Calculated properties

crystal  space group  method  heat of formation [eV/atom]
Fr2MnI4 (francium manganese iodide)  P2_1/m  r2SCAN+U+rVV10  -1.38
Rb6InBi3 intermetallic  P2_1/m  r2SCAN+rVV10  -0.51
NiPt2Se6 (nickel platinum selenide)  C2/m  r2SCAN+rVV10  -0.38
K4AcNp3O12 (potassium actinium neptunium oxide)  Im-3m  r2SCAN meta-GGA  -2.94
Sc3Ir  Cmcm  r2SCAN meta-GGA  -0.63
CuSnSb2  I-42d  r2SCAN+rVV10  0.08
NiPt2 intermetallic  I4/mmm  r2SCAN meta-GGA  -0.12
Dy3CoAlS7  P63  r2SCAN meta-GGA  -1.84